Calculated properties

ZrGeO4 (space group C2/c), Si substituting for Ge, 1 in 4 | r²SCAN | lattice constant a 6.853 Å | unit cell dimension b 10.58 Å | unit-cell edge length c 4.846 Å | avg. dopant–NN distance (4 neighbors) 1.665 Å | volume change per atom -1.460 %
rhombohedral Sc₃HfPd₄ (space group R3̄m, rhombohedral), substitutional zirconium on the hafnium site (ZrHf), sublattice concentration 1/4 | r²SCAN | lattice constant a 4.669 Å | unit-cell edge length c 22.99 Å | avg. dopant–NN distance (8 neighbors) 2.840 Å | volume change per atom 0.131 %